Computed values

Crystal; Space group; Theory; Magnetic moment [μB/atom]
triclinic Hg1 Mn1 O3; P-1, No. 2; r²SCAN+U; 0.00
tetragonal potassium tetraperoxochromate(V); I-42m, No. 121; r2SCAN; 0.08